DFT results

The recoil ejection of W from the surface of W(110)(2×1)-O at half-monolayer coverage, threefold-hollow sites (W given 14.23 eV along the outward surface normal, 10 W-W and 2 W-O bonds to the rest of the surface, Δz = 1.14 Å below the highest atom, 1.13 nm² cell, 0 K, single run) was studied in r²SCAN molecular dynamics, where its F_restoring on W at t = 14.84 fs equals 5.45 eV/Å, its F_restoring on W at t = 27.92 fs equals 3.11 eV/Å, its F_restoring on W at t = 44.95 fs equals 2.90 eV/Å, its F_restoring on W at t = 62.92 fs equals 3.74 eV/Å, its F_restoring on W at t = 80.92 fs equals 3.89 eV/Å and its F_restoring on W at t = 104.92 fs equals 4.11 eV/Å.